Formula; Case; Functional; Shortest Rh-N distance to the leaving group in the reactant geometry [angstrom]; Longest Rh-N(leaving ligand) distance in the reactant geometry [angstrom]; Overall Wiberg-Mayer bond order between the leaving ligand and the rest of the complex; Bader charge of the leaving ligand in the reactant [e]; Electronic dissociation energy to unrelaxed fragments [kJ/mol]
gas-phase reaction Rh(iPr-amd)(CO)2 → Rh(CO)2 + iPr-amd; iPr-amd: N,N'-diisopropylacetamidinato; PBE0-D3(BJ); 2.068; 2.072; 0.78; -0.39; 449